Na6Cl5I (Cmmm), neutral Na vacancy (site 1 of 4), 24-atom cell, from the pure elements | SCAN (remark: doubtful: it includes the strain energy of another functional's geometry) | defect formation energy 4.37 eV
As1 Ir1 Sc1 (P31m), neutral iridium interstitial, 27-atom cell, from the pure elements | r2SCAN meta-GGA (remark: doubtful: it includes the strain energy of another functional's geometry) | defect formation energy 3.71 eV